Relaxed structures from a DFT study of these cases:
- N on O's site with added F near the interface of amorphous HfO2 on amorphous In2O3
- N on O's site near the interface of amorphous HfO2 on amorphous In2O3

They can include metastable forms and reference structures, such as a clean host or a free molecule. Learned potentials proposed many of the starting structures, and made any amorphous part.

A periodic cell (FHf40In52NO157, charge -1, net moment 1 μB), relaxed in r2SCAN:
251
Lattice="11 0 0 0 11 0 0 0 26.2338" pbc="T T T"
O 9.52 7.116 0.233
Hf 7.713 8.133 0.216
O 5.856 9.465 0.21
Hf 5.539 5.511 0.318
O 0.004 4.578 0.393
O 1.073 0.826 0.545
O 3.862 6.492 0.512
In 9.842 0.227 0.629
O 7.742 0.844 0.722
In 1.792 5.72 0.652
O 2.728 3.69 0.974
O 2.813 9.686 1.091
In 5.744 0.34 1.377
In 0.773 2.911 1.39
In 4.343 8.313 1.453
O 3.796 1.278 1.574
O 6.469 7.199 1.617
O 8.676 9.318 1.648
O 9.905 1.999 1.851
In 10.728 8.349 1.915
In 7.937 2.902 2.036
O 5.572 4.617 2.077
O 1.528 7.307 2.101
In 2.142 0.159 2.437
O 6.118 2.024 2.603
In 4.2 3.072 2.693
O 1.035 4.802 2.865
O 8.265 4.799 2.91
O 0.196 10.222 3.042
O 5.622 10.123 3.161
O 1.387 1.974 3.253
In 7.504 9.179 3.335
In 6.489 5.938 3.445
O 4.279 7.459 3.399
In 10.145 5.35 3.591
O 10.023 7.472 3.731
In 2.369 6.454 3.805
In 10.292 1.434 3.877
O 8.257 2.042 4.068
O 3.518 4.499 4.172
O 7.157 7.574 4.5
O 2.713 10.556 4.45
In 6.369 0.96 4.552
O 4.396 1.979 4.628
In 1.58 3.624 4.639
O 10.441 3.434 4.705
In 4.252 9.022 4.839
O 7.919 10.463 4.906
In 0.821 9.615 5.024
O 2.254 8.06 5.282
O 6.441 4.969 5.391
In 8.336 3.565 5.553
O 1.292 5.596 5.567
O 10.743 0.501 5.662
O 9.239 5.499 5.654
In 8.961 7.533 5.654
In 4.819 3.679 5.818
In 3.255 0.851 6.098
O 5.147 10.64 6.13
O 6.729 2.353 6.24
O 1.916 2.58 6.402
O 10.374 8.917 6.449
O 4.632 7.85 6.617
In 9.016 10.588 6.637
In 10.771 5.009 7.024
In 2.662 6.713 6.986
In 6.042 6.292 7.117
O 4.196 5.143 7.245
O 7.563 7.896 7.182
O 9.675 3.142 7.409
In 0.396 1.63 7.475
O 4.252 2.27 7.491
O 1.954 10.893 7.538
In 5.786 9.288 7.794
In 6.062 1.343 7.917
O 1.569 5.014 8.158
O 7.496 10.757 8.179
O 10.241 0.117 8.33
O 10.084 6.565 8.279
In 2.993 3.593 8.508
In 0.362 9.214 8.508
O 7.266 5.166 8.614
O 1.735 7.692 8.558
In 8.239 7.194 9.113
O 5.957 7.663 9.126
O 4.83 10.834 9.055
O 1.522 2.165 9.333
In 8.687 3.555 9.297
In 2.703 0.3 9.518
O 6.686 2.383 9.626
In 0.721 6.126 9.707
O 9.525 8.896 9.695
In 8.874 10.954 9.915
O 10.391 4.486 9.988
O 4.014 4.193 10.193
In 6.007 4.454 10.194
O 1.319 9.962 10.333
O 9.43 1.915 10.611
In 5.665 0.698 10.875
In 0.385 3.003 11.006
O 3.416 7.309 11.129
In 5.488 7.903 11.131
O 3.695 1.196 11.153
O 7.819 7.317 11.234
O 7.793 4.333 11.315
O 1.588 4.791 11.548
O 0.362 7.192 11.451
O 6.321 9.787 11.581
O 5.634 5.876 11.82
In 9.581 8.295 11.815
In 1.937 8.604 11.803
In 3.57 5.329 11.976
O 9.118 10.404 11.983
In 8.345 2.68 12.404
O 6.788 1.323 12.466
O 0.949 1.837 12.705
In 7.582 5.858 12.817
F 2.105 10.646 12.788
In 3.094 1.982 12.937
O 10.161 3.749 12.911
In 0.139 5.569 12.956
In 10.734 0.079 13.129
O 4.337 3.601 13.166
O 4.584 8.68 13.262
O 0.082 9.023 13.32
In 7.384 10.478 13.277
O 9.4 6.81 13.446
N 3.273 8.525 13.63
O 9.252 1.544 13.983
O 7.186 3.695 14.227
O 1.458 4.05 14.309
O 3.879 5.921 14.297
O 3.739 0.917 14.606
Hf 0.096 2.673 14.589
O 6.429 6.313 14.575
O 8.639 9.306 14.664
Hf 5.256 4.309 14.821
O 0.724 6.515 14.755
In 2.314 10.368 14.877
O 0.553 0.566 15.07
Hf 4.605 7.753 15.128
Hf 10.418 8.099 15.083
O 6.87 0.397 15.162
Hf 7.924 2.26 15.582
Hf 2.277 5.458 15.57
O 9.65 3.622 15.673
O 1.222 8.839 15.719
O 6.296 8.522 15.913
O 3.523 3.83 15.991
Hf 4.931 0.615 16.238
O 5.866 2.611 16.25
O 3.869 9.67 16.177
O 9.216 6.49 16.256
Hf 7.237 6.848 16.498
O 3.272 7.08 16.528
Hf 8.052 10.082 16.495
O 9.109 0.856 16.568
O 0.857 2.439 16.618
O 5.706 5.402 16.708
O 10.023 9.373 16.862
Hf 9.396 4.707 17.319
Hf 0.048 0.764 17.373
O 1.614 5.009 17.415
O 8.006 3.229 17.477
Hf 2.214 8.534 17.452
O 6.26 10.744 17.514
O 3.628 1.153 17.637
Hf 2.532 3.098 17.687
O 7.863 8.357 17.81
O 1.463 10.41 17.912
Hf 6.213 4.001 17.997
O 0.615 7.48 18.153
O 7.656 5.613 18.253
O 4.385 3.433 18.561
Hf 9.897 8.622 18.811
O 8.482 10.383 18.806
O 10.559 4.43 18.854
O 10.074 1.545 19.031
O 1.485 1.664 18.975
Hf 6.565 9.668 19.147
O 3.136 9.041 19.241
Hf 2.904 0.147 19.404
Hf 1.183 5.808 19.406
O 5.823 7.829 19.362
O 3.121 6.272 19.574
O 2.121 3.884 19.662
O 9.074 7.177 19.903
O 4.956 10.7 19.921
O 6.127 4.462 20.073
Hf 0.233 2.907 20.154
Hf 7.147 6.394 20.228
O 10.487 9.875 20.258
Hf 8.942 0.582 20.428
Hf 4.093 3.646 20.538
Hf 4.021 7.65 20.529
O 7.203 1.774 20.583
O 0.523 7.393 20.682
O 3.657 1.685 20.79
O 7.197 10.218 21.05
O 0.288 4.893 21.209
O 1.914 10.739 21.223
O 9.578 2.465 21.339
O 8.43 5.113 21.278
O 5.487 6.643 21.512
Hf 5.631 0.752 21.554
Hf 0.85 9.076 21.746
Hf 7.453 3.463 21.823
Hf 9.9 6.51 21.852
O 1.087 2.45 22.008
O 3.203 4.71 21.976
O 7.807 7.578 21.975
O 5.377 2.826 22.141
O 2.79 8.034 22.065
O 9.332 0.103 22.371
O 10.017 8.506 22.642
O 4.251 10.898 22.72
Hf 2.477 1.046 22.836
Hf 8.053 9.541 22.886
Hf 1.319 4.426 23.044
O 6.466 4.762 23.175
O 0.625 6.43 23.244
Hf 10.233 1.768 23.292
Hf 6.528 6.776 23.393
O 6.781 0.294 23.484
O 8.206 2.73 23.489
Hf 4.446 4.394 23.618
O 6.166 8.807 23.614
O 0.817 0.574 23.827
O 2.997 2.812 23.811
O 1.164 9.013 23.824
O 9.167 6.268 23.871
O 10.74 3.644 24.007
O 4.598 6.421 23.991
Hf 2.64 7.291 24.038
O 2.526 5.215 24.49
Hf 5.043 10.28 24.535
Hf 10.481 7.854 24.692
O 8.58 8.993 24.79
O 3.153 0.422 24.856
O 3.535 8.907 24.898
O 9.369 1.09 25.008
Hf 7.446 1.762 25.111
In 9.401 4.779 25.353
O 6.913 6.525 25.421
O 4.996 3.88 25.5
O 5.499 1.12 25.558
O 1.286 7.349 25.616
Hf 1.793 10.085 25.561
In 3.561 2.239 25.875
O 7.864 3.566 26.155
O 10.881 9.478 26.228

A periodic cell (FHf40In52NO157, charge +2), relaxed in r2SCAN:
251
Lattice="11 0 0 0 11 0 0 0 26.2338" pbc="T T T"
O 10.853 9.498 0.001
Hf 7.701 8.127 0.228
Hf 5.622 5.447 0.34
O 9.515 7.148 0.267
O 5.801 9.441 0.279
O 10.967 4.589 0.427
O 3.914 6.401 0.505
In 9.803 0.232 0.643
O 1.04 0.845 0.557
In 1.808 5.685 0.56
O 7.704 0.883 0.751
O 2.709 3.674 0.985
O 2.746 9.701 1.093
In 4.215 8.27 1.338
In 5.711 0.323 1.403
In 0.748 2.909 1.393
O 3.775 1.273 1.593
O 6.558 7.107 1.624
O 8.655 9.352 1.662
O 9.893 1.992 1.889
In 10.744 8.324 1.872
In 7.91 2.852 2.048
O 1.555 7.265 2.05
O 5.596 4.573 2.116
In 2.11 0.166 2.438
O 6.093 1.998 2.655
In 4.188 3.061 2.698
O 1.022 4.773 2.887
O 0.195 10.19 3.049
O 8.239 4.673 3.12
O 1.367 1.967 3.277
O 4.272 7.498 3.333
In 7.501 9.193 3.341
O 5.634 10.176 3.265
In 6.472 5.949 3.448
In 10.156 5.345 3.587
O 10.06 7.466 3.723
In 2.378 6.438 3.763
In 10.302 1.44 3.914
O 8.261 1.957 4.09
O 3.514 4.516 4.165
O 7.178 7.575 4.491
O 2.689 10.565 4.487
In 6.347 0.948 4.573
In 1.59 3.613 4.64
O 4.343 2 4.656
O 10.441 3.436 4.776
In 4.243 9.051 4.782
In 0.801 9.576 4.998
O 7.887 10.405 4.981
O 2.255 8.047 5.253
In 8.272 3.621 5.414
O 6.397 5.016 5.399
O 1.304 5.598 5.551
In 8.981 7.537 5.627
O 10.753 0.473 5.686
O 9.228 5.508 5.657
In 4.793 3.709 5.816
In 3.207 0.871 6.12
O 6.702 2.41 6.208
O 5.119 10.713 6.172
O 1.861 2.572 6.429
O 10.399 8.898 6.466
O 4.64 7.907 6.557
In 9.032 10.568 6.653
In 10.781 4.923 6.946
In 2.635 6.739 6.967
In 6.033 6.338 7.096
O 4.188 5.197 7.244
O 7.598 7.903 7.169
O 9.686 3.108 7.441
In 0.357 1.614 7.517
O 4.221 2.319 7.489
O 1.919 10.896 7.622
In 5.761 9.333 7.762
In 6.029 1.364 7.857
O 1.569 5.025 8.118
O 7.448 10.766 8.115
O 10.127 6.473 8.231
O 10.178 0.112 8.377
In 2.991 3.635 8.525
In 0.415 9.284 8.539
O 7.288 5.166 8.577
O 1.766 7.72 8.605
In 8.328 7.145 9.019
O 5.891 7.655 9.015
O 4.776 10.912 9.035
In 8.72 3.526 9.302
O 1.544 2.182 9.366
In 2.708 0.354 9.581
O 6.651 2.381 9.585
In 0.7 6.089 9.665
O 9.58 8.861 9.656
In 8.711 10.85 9.941
O 10.427 4.441 10.038
In 6.019 4.459 10.137
O 4.021 4.211 10.208
O 1.326 10.05 10.455
O 9.378 1.848 10.603
In 5.633 0.783 10.841
In 0.403 2.947 11.049
In 5.782 7.972 11.013
O 7.915 7.281 11.121
O 6.724 9.971 11.085
O 7.827 4.304 11.255
O 3.652 1.026 11.36
O 0.432 7.176 11.403
O 1.686 4.806 11.549
O 3.634 7.604 11.557
O 5.707 5.899 11.689
In 9.654 8.282 11.771
In 1.898 8.635 11.835
In 3.661 5.438 12.019
O 9.172 10.352 11.979
In 8.337 2.674 12.393
O 6.732 1.359 12.455
O 1.031 1.676 12.699
In 7.654 5.842 12.722
O 10.236 3.698 12.867
In 0.2 5.543 12.92
In 3.115 2.155 13.021
In 10.689 0.076 13.142
O 4.414 3.705 13.152
N 5.394 8.335 13.164
In 7.449 10.573 13.219
O 0.221 9.063 13.261
O 9.471 6.828 13.368
O 5.457 9.498 13.607
F 2.953 9.16 13.719
O 9.247 1.533 13.948
O 7.195 3.574 14.167
O 1.541 3.969 14.264
O 3.904 6.063 14.284
O 6.697 6.085 14.545
O 3.644 0.954 14.633
Hf 0.094 2.678 14.604
O 8.64 9.301 14.646
O 0.753 6.486 14.705
Hf 5.352 4.38 14.825
O 6.904 0.436 15.144
O 0.414 0.579 15.077
Hf 4.34 8.073 15.081
Hf 10.427 8.063 15.098
In 2.169 10.583 15.249
Hf 2.328 5.454 15.548
Hf 7.929 2.288 15.585
O 9.673 3.663 15.642
O 1.216 8.789 15.736
O 6.06 8.351 15.907
O 3.554 3.861 15.973
Hf 4.952 0.709 16.226
O 9.25 6.56 16.244
O 3.805 9.751 16.236
O 5.883 2.638 16.254
Hf 7.181 6.833 16.441
O 3.234 7.129 16.508
Hf 8.087 10.146 16.476
O 9.115 0.902 16.586
O 0.874 2.419 16.607
O 5.698 5.388 16.701
O 10.036 9.427 16.856
Hf 9.406 4.768 17.299
O 1.602 5.028 17.377
O 6.237 10.727 17.444
Hf 0.013 0.808 17.459
O 8.021 3.282 17.45
Hf 2.144 8.481 17.529
O 3.638 1.21 17.624
Hf 2.534 3.14 17.686
O 7.822 8.409 17.713
O 1.525 10.47 17.765
Hf 6.229 4.025 18.019
O 7.651 5.654 18.231
O 0.527 7.472 18.163
O 4.38 3.478 18.563
O 10.544 4.449 18.842
Hf 9.824 8.643 18.788
O 8.453 10.413 18.796
O 1.453 1.68 18.978
O 10.029 1.592 19.064
Hf 6.54 9.69 19.114
O 3.066 9.096 19.265
Hf 2.901 0.185 19.395
Hf 1.142 5.816 19.421
O 5.806 7.861 19.355
O 3.057 6.374 19.489
O 2.11 3.912 19.657
O 9.011 7.23 19.909
O 4.946 10.735 19.889
O 6.125 4.48 20.08
Hf 0.205 2.933 20.179
Hf 7.118 6.417 20.235
O 10.492 9.896 20.2
Hf 8.901 0.604 20.449
Hf 4.087 3.658 20.545
Hf 3.993 7.684 20.513
O 7.182 1.802 20.593
O 0.489 7.389 20.689
O 3.646 1.7 20.782
O 7.174 10.235 21.043
O 0.26 4.892 21.214
O 1.89 10.772 21.215
O 8.415 5.133 21.276
O 9.551 2.481 21.372
O 5.444 6.663 21.488
Hf 5.613 0.769 21.551
Hf 0.824 9.097 21.721
Hf 7.439 3.491 21.843
Hf 9.874 6.527 21.861
O 1.066 2.46 22.014
O 3.181 4.731 21.971
O 7.772 7.582 22.003
O 2.76 8.071 22.043
O 5.358 2.843 22.148
O 9.319 0.106 22.374
O 9.992 8.52 22.63
O 4.232 10.911 22.721
Hf 2.45 1.058 22.834
Hf 8.03 9.549 22.893
Hf 1.305 4.432 23.047
O 6.433 4.794 23.174
O 0.635 6.445 23.227
Hf 10.208 1.775 23.313
Hf 6.447 6.812 23.385
O 6.761 0.331 23.495
O 8.19 2.787 23.533
Hf 4.419 4.405 23.624
O 6.135 8.844 23.626
O 2.973 2.828 23.808
O 1.135 9.035 23.81
O 0.796 0.59 23.851
O 9.204 6.269 23.898
O 4.528 6.446 23.939
O 10.743 3.64 24.032
Hf 2.598 7.311 24.007
O 2.491 5.223 24.52
Hf 5.005 10.299 24.536
Hf 10.459 7.864 24.686
O 8.561 8.997 24.794
O 3.13 0.437 24.856
O 3.502 8.911 24.926
O 9.324 1.107 25.029
Hf 7.405 1.777 25.115
In 9.387 4.751 25.341
O 6.88 6.557 25.395
O 4.995 3.861 25.495
Hf 1.745 10.115 25.537
O 5.475 1.103 25.589
O 1.264 7.369 25.612
In 3.543 2.241 25.876
O 7.805 3.62 26.205

A periodic cell (FHf40In52NO157, charge +2), relaxed in r2SCAN:
251
Lattice="11 0 0 0 11 0 0 0 26.2338" pbc="T T T"
O 10.875 9.486 0.01
Hf 7.72 8.123 0.226
Hf 5.603 5.453 0.339
O 9.527 7.144 0.275
O 5.824 9.444 0.275
O 10.988 4.576 0.416
O 3.907 6.418 0.527
In 9.828 0.228 0.631
O 1.061 0.832 0.563
In 1.81 5.692 0.575
O 7.726 0.871 0.746
O 2.725 3.674 0.993
O 2.779 9.677 1.102
In 5.732 0.324 1.401
In 0.767 2.905 1.397
In 4.279 8.274 1.381
O 3.79 1.265 1.594
O 6.544 7.141 1.648
O 8.663 9.343 1.671
O 9.908 1.99 1.878
In 10.728 8.326 1.893
In 7.926 2.843 2.044
O 5.595 4.58 2.115
O 1.526 7.261 2.074
In 2.127 0.152 2.437
O 6.104 2 2.652
In 4.192 3.057 2.699
O 1.016 4.774 2.895
O 8.24 4.662 3.131
O 0.201 10.193 3.065
O 1.385 1.961 3.281
In 7.504 9.15 3.344
O 5.647 10.157 3.254
O 4.269 7.486 3.371
In 6.478 5.932 3.459
In 10.153 5.352 3.611
O 10.006 7.47 3.74
In 2.372 6.436 3.778
In 10.315 1.422 3.895
O 8.27 1.925 4.086
O 3.51 4.501 4.176
O 7.142 7.561 4.532
O 2.705 10.546 4.478
In 6.358 0.923 4.567
In 1.575 3.616 4.647
O 4.364 1.979 4.652
O 10.431 3.423 4.76
In 4.253 9.032 4.823
In 0.812 9.584 5.017
O 7.881 10.368 4.992
O 2.251 8.043 5.28
In 8.289 3.589 5.422
O 6.398 4.988 5.412
O 1.277 5.596 5.565
O 10.75 0.476 5.682
O 9.216 5.503 5.679
In 8.946 7.534 5.669
In 4.794 3.683 5.819
In 3.22 0.863 6.101
O 6.713 2.375 6.214
O 5.132 10.677 6.186
O 1.88 2.584 6.429
O 10.379 8.899 6.47
O 4.624 7.881 6.614
In 9.025 10.588 6.652
In 10.752 4.955 6.997
In 2.623 6.718 6.982
In 6.015 6.311 7.1
O 4.172 5.167 7.243
O 7.542 7.886 7.218
O 9.658 3.112 7.428
In 0.362 1.623 7.494
O 4.222 2.291 7.501
O 1.938 10.897 7.56
In 5.761 9.302 7.816
In 6.033 1.341 7.868
O 1.542 5.026 8.144
O 7.476 10.767 8.169
O 10.097 6.545 8.254
O 10.213 0.098 8.355
In 2.966 3.617 8.507
In 0.365 9.213 8.52
O 7.249 5.188 8.601
O 1.77 7.698 8.623
In 8.269 7.156 9.088
O 4.816 10.875 9.056
O 5.864 7.688 9.158
O 1.506 2.185 9.339
In 8.658 3.532 9.285
In 2.707 0.348 9.505
O 6.634 2.401 9.584
In 0.679 6.105 9.702
O 9.52 8.866 9.694
In 8.81 10.902 9.934
O 10.36 4.47 9.99
O 3.989 4.266 10.179
In 5.986 4.497 10.171
O 1.311 10.03 10.325
O 9.363 1.893 10.582
In 5.651 0.78 10.856
In 0.353 2.997 11.018
O 3.667 1.168 11.184
O 7.84 7.257 11.214
In 5.759 7.975 11.186
O 7.767 4.318 11.279
O 6.63 9.92 11.306
O 0.363 7.22 11.424
O 1.603 4.829 11.513
O 5.624 5.912 11.777
In 9.549 8.289 11.83
O 3.456 7.473 11.868
In 1.732 8.788 11.889
O 9.174 10.416 11.971
In 3.597 5.23 12.081
In 8.332 2.687 12.393
O 6.737 1.366 12.478
O 0.921 1.81 12.692
O 10.163 3.764 12.879
In 0.156 5.581 12.943
In 7.583 5.775 12.854
In 3.057 1.974 12.964
F 2.124 10.627 13.001
O 4.387 3.538 13.15
N 3.559 8.33 13.1
O 4.899 8.842 13.096
In 10.686 0.083 13.21
In 7.415 10.539 13.239
O 0.067 9.015 13.289
O 9.388 6.795 13.422
O 9.231 1.567 13.966
O 7.216 3.733 14.196
O 1.498 4.038 14.259
O 3.889 5.864 14.255
Hf 0.089 2.715 14.59
O 6.383 6.3 14.551
O 8.694 9.371 14.596
O 3.673 1.063 14.696
Hf 5.269 4.278 14.847
O 0.708 6.479 14.76
Hf 4.652 7.763 14.93
O 6.883 0.401 15.132
O 0.457 0.62 15.105
Hf 10.414 8.078 15.096
In 2.249 10.564 15.134
Hf 7.943 2.27 15.59
Hf 2.302 5.45 15.567
O 1.257 8.812 15.617
O 9.649 3.649 15.659
O 6.343 8.512 15.797
O 3.954 9.655 15.928
O 3.531 3.825 15.988
Hf 4.975 0.618 16.205
O 5.898 2.608 16.227
O 9.177 6.501 16.229
O 3.321 7.122 16.398
Hf 7.202 6.85 16.509
Hf 8.055 10.068 16.464
O 9.097 0.857 16.568
O 0.861 2.467 16.618
O 5.729 5.355 16.703
O 10.019 9.327 16.83
Hf 9.386 4.729 17.326
Hf 0.039 0.806 17.401
O 1.666 5.026 17.415
Hf 2.197 8.474 17.394
O 8.026 3.229 17.48
O 6.264 10.712 17.492
O 3.673 1.132 17.628
Hf 2.553 3.092 17.691
O 1.548 10.446 17.691
O 7.841 8.364 17.78
Hf 6.239 3.992 18.028
O 0.61 7.468 18.105
O 7.66 5.614 18.271
O 4.401 3.425 18.559
O 10.576 4.442 18.832
Hf 9.89 8.616 18.811
O 8.502 10.372 18.798
O 1.476 1.634 18.96
O 10.053 1.578 19.036
Hf 6.581 9.654 19.138
O 3.098 9.046 19.159
O 5.824 7.818 19.324
Hf 2.922 0.135 19.373
Hf 1.194 5.803 19.405
O 3.12 6.298 19.547
O 2.127 3.87 19.656
O 9.03 7.218 19.916
O 4.948 10.636 19.936
O 6.122 4.464 20.093
Hf 0.228 2.912 20.16
O 10.535 9.897 20.204
Hf 7.129 6.398 20.254
Hf 8.933 0.588 20.43
Hf 4.102 3.633 20.541
Hf 4.016 7.689 20.489
O 7.198 1.777 20.587
O 0.492 7.397 20.638
O 3.687 1.664 20.758
O 7.208 10.216 21.048
O 0.29 4.884 21.201
O 1.933 10.734 21.208
O 8.437 5.11 21.274
O 9.576 2.464 21.355
O 5.46 6.688 21.498
Hf 5.63 0.741 21.55
Hf 0.85 9.078 21.723
Hf 7.451 3.469 21.837
Hf 9.898 6.508 21.851
O 1.092 2.439 21.999
O 3.202 4.699 21.976
O 7.795 7.559 22.013
O 2.776 8.056 22.025
O 5.373 2.819 22.154
O 9.34 0.093 22.364
O 10.012 8.503 22.628
O 4.253 10.905 22.735
Hf 2.47 1.039 22.832
Hf 8.056 9.537 22.893
Hf 1.326 4.418 23.035
O 6.448 4.785 23.161
O 0.663 6.441 23.202
Hf 10.231 1.758 23.298
Hf 6.462 6.803 23.396
O 6.785 0.315 23.496
O 8.21 2.775 23.525
Hf 4.437 4.384 23.621
O 6.162 8.832 23.635
O 0.815 0.572 23.838
O 2.991 2.806 23.813
O 1.154 9.02 23.812
O 9.234 6.255 23.902
O 10.764 3.623 24.016
O 4.548 6.426 23.956
Hf 2.617 7.295 23.998
O 2.505 5.21 24.512
Hf 5.025 10.287 24.543
Hf 10.476 7.852 24.688
O 8.585 8.99 24.799
O 3.143 0.419 24.868
O 3.523 8.896 24.913
O 9.347 1.091 25.016
Hf 7.427 1.761 25.107
In 9.408 4.722 25.329
O 6.892 6.545 25.414
O 5.002 3.86 25.503
Hf 1.775 10.083 25.548
O 5.492 1.101 25.586
O 1.283 7.357 25.606
In 3.552 2.229 25.879
O 7.833 3.595 26.198

A periodic cell (FHf40In52NO157, charge +2), relaxed in r2SCAN:
251
Lattice="11 0 0 0 11 0 0 0 26.2338" pbc="T T T"
O 10.871 9.487 0.005
Hf 7.719 8.11 0.232
O 9.537 7.131 0.261
O 5.816 9.414 0.296
O 0 4.579 0.425
Hf 5.682 5.413 0.353
In 1.844 5.671 0.541
O 3.966 6.367 0.499
In 9.818 0.223 0.637
O 1.055 0.835 0.562
O 7.722 0.878 0.749
O 2.734 3.664 0.99
O 2.759 9.694 1.089
In 4.205 8.245 1.321
In 5.735 0.301 1.416
In 0.772 2.902 1.395
O 3.799 1.259 1.599
O 6.632 7.052 1.63
O 8.675 9.344 1.66
O 9.912 1.986 1.881
In 10.767 8.309 1.875
O 1.592 7.256 2.034
In 7.928 2.836 2.059
O 5.623 4.545 2.134
In 2.133 0.157 2.44
O 6.117 1.974 2.665
In 4.21 3.041 2.711
O 1.042 4.774 2.894
O 8.264 4.644 3.142
O 0.223 10.177 3.054
O 1.398 1.963 3.277
O 4.303 7.477 3.317
In 7.534 9.156 3.343
O 5.674 10.156 3.277
In 6.504 5.917 3.465
In 10.175 5.338 3.608
O 10.051 7.458 3.718
In 2.404 6.418 3.752
In 10.331 1.422 3.896
O 8.288 1.921 4.099
O 3.536 4.496 4.178
O 7.178 7.556 4.51
O 2.733 10.544 4.475
In 6.382 0.919 4.584
In 1.599 3.615 4.648
O 4.386 1.976 4.664
O 10.459 3.414 4.763
In 4.281 9.02 4.779
In 0.843 9.57 5.003
O 7.911 10.363 4.996
O 2.284 8.027 5.233
In 8.315 3.584 5.435
O 6.426 4.983 5.421
O 1.297 5.592 5.559
In 8.981 7.529 5.65
O 10.788 0.471 5.672
O 9.245 5.5 5.668
In 4.825 3.675 5.829
In 3.259 0.847 6.112
O 6.741 2.369 6.231
O 5.172 10.68 6.183
O 1.928 2.582 6.424
O 10.411 8.893 6.451
O 4.654 7.875 6.566
In 9.063 10.576 6.644
In 10.772 4.965 6.998
In 2.652 6.707 6.95
In 6.037 6.308 7.109
O 4.192 5.161 7.239
O 7.585 7.896 7.184
O 9.684 3.112 7.422
In 0.401 1.637 7.473
O 4.26 2.276 7.511
O 1.981 10.889 7.569
In 5.809 9.302 7.755
In 6.071 1.343 7.899
O 1.564 5.006 8.138
O 7.526 10.77 8.19
O 10.274 0.104 8.322
O 10.092 6.529 8.265
In 2.987 3.598 8.498
O 1.752 7.683 8.547
In 0.398 9.214 8.51
O 7.253 5.169 8.61
In 8.264 7.169 9.086
O 5.926 7.674 9.07
O 4.855 10.84 9.07
O 1.526 2.165 9.333
In 8.688 3.555 9.281
In 2.709 0.318 9.533
O 6.691 2.374 9.612
In 0.715 6.1 9.686
O 9.541 8.89 9.669
In 8.919 10.95 9.901
O 10.391 4.462 9.993
O 4.012 4.198 10.178
In 6.003 4.435 10.186
O 1.315 9.994 10.357
O 9.418 1.901 10.586
In 5.643 0.684 10.882
In 0.385 2.977 11.013
In 5.508 7.889 11.063
O 3.676 1.173 11.191
O 7.794 7.311 11.182
O 3.405 7.353 11.191
O 7.788 4.335 11.29
O 0.338 7.175 11.41
O 1.588 4.782 11.527
O 6.24 9.769 11.648
O 5.619 5.889 11.793
In 9.553 8.277 11.791
In 1.864 8.615 11.817
In 3.559 5.33 11.967
O 9.086 10.389 11.951
O 6.786 1.315 12.431
In 8.335 2.685 12.384
O 0.958 1.747 12.684
In 7.556 5.852 12.812
O 10.182 3.715 12.871
In 0.117 5.557 12.923
In 3.083 2.005 12.965
F 2.262 10.475 13.01
In 10.692 0.051 13.142
O 4.33 3.632 13.154
O 4.536 8.641 13.271
O 0.07 9.005 13.251
In 7.391 10.492 13.284
O 9.376 6.801 13.408
N 3.362 8.368 13.601
O 9.225 1.546 13.954
O 7.18 3.727 14.185
O 1.47 4.017 14.284
O 3.846 5.974 14.286
Hf 0.076 2.669 14.582
O 6.413 6.335 14.562
O 8.679 9.348 14.645
O 3.694 1.038 14.688
O 0.714 6.507 14.699
Hf 5.252 4.344 14.816
O 6.869 0.42 15.147
O 0.437 0.58 15.071
Hf 10.43 8.104 15.07
In 2.242 10.575 15.156
Hf 4.611 7.75 15.253
Hf 7.923 2.296 15.57
O 9.649 3.64 15.646
Hf 2.249 5.446 15.556
O 1.257 8.815 15.643
O 6.339 8.546 15.904
O 3.525 3.87 15.987
O 3.926 9.664 16.056
Hf 4.974 0.677 16.24
O 5.871 2.654 16.224
O 9.247 6.514 16.231
Hf 7.276 6.87 16.494
Hf 8.063 10.107 16.497
O 9.082 0.898 16.572
O 0.856 2.422 16.606
O 3.254 7.071 16.577
O 5.697 5.462 16.696
O 10.05 9.415 16.86
Hf 9.409 4.724 17.314
Hf 0.005 0.788 17.416
O 1.565 5.003 17.39
O 7.995 3.273 17.45
Hf 2.139 8.502 17.457
O 6.265 10.762 17.514
O 3.655 1.175 17.641
Hf 2.524 3.107 17.69
O 1.548 10.475 17.716
O 7.886 8.38 17.795
Hf 6.209 4.054 17.995
O 0.562 7.472 18.127
O 7.671 5.646 18.239
O 4.378 3.475 18.545
Hf 9.869 8.636 18.818
O 8.483 10.402 18.811
O 10.538 4.436 18.864
O 10.038 1.586 19.048
O 1.459 1.651 18.974
O 3.068 9.068 19.204
Hf 6.565 9.682 19.152
O 5.815 7.845 19.319
Hf 2.907 0.162 19.392
Hf 1.163 5.806 19.414
O 3.088 6.306 19.546
O 2.111 3.886 19.649
O 9.033 7.223 19.927
O 4.939 10.669 19.937
O 6.124 4.483 20.063
Hf 0.216 2.916 20.172
Hf 7.132 6.413 20.24
O 10.525 9.911 20.212
Hf 8.92 0.605 20.448
Hf 4.097 3.658 20.534
Hf 4.004 7.687 20.487
O 7.192 1.792 20.602
O 0.494 7.401 20.653
O 3.676 1.691 20.761
O 7.195 10.232 21.059
O 0.281 4.892 21.211
O 1.918 10.761 21.219
O 8.425 5.126 21.274
O 9.566 2.476 21.37
O 5.459 6.685 21.475
Hf 5.621 0.764 21.559
Hf 0.845 9.09 21.722
Hf 7.447 3.486 21.845
Hf 9.892 6.518 21.857
O 1.081 2.452 22.014
O 3.191 4.707 21.973
O 7.786 7.577 22.011
O 2.776 8.078 22.024
O 5.367 2.843 22.146
O 9.335 0.105 22.38
O 10.01 8.513 22.628
O 4.246 10.919 22.74
Hf 2.461 1.055 22.843
Hf 8.053 9.547 22.903
Hf 1.32 4.427 23.042
O 6.439 4.801 23.16
O 0.671 6.454 23.202
Hf 10.221 1.776 23.314
Hf 6.441 6.82 23.38
O 6.777 0.335 23.506
O 8.199 2.791 23.536
Hf 4.431 4.398 23.623
O 6.154 8.849 23.632
O 2.989 2.819 23.816
O 1.153 9.036 23.808
O 0.808 0.59 23.858
O 9.246 6.26 23.898
O 4.525 6.446 23.909
O 10.757 3.641 24.028
Hf 2.61 7.309 23.99
O 2.505 5.218 24.519
Hf 5.02 10.295 24.546
Hf 10.478 7.858 24.685
O 8.585 8.992 24.799
O 3.143 0.433 24.867
O 3.518 8.902 24.927
O 9.337 1.114 25.031
Hf 7.414 1.778 25.118
In 9.41 4.752 25.354
O 6.89 6.555 25.383
O 5.025 3.846 25.488
Hf 1.759 10.11 25.54
O 5.492 1.088 25.604
O 1.285 7.359 25.604
In 3.568 2.233 25.883
O 7.808 3.636 26.217
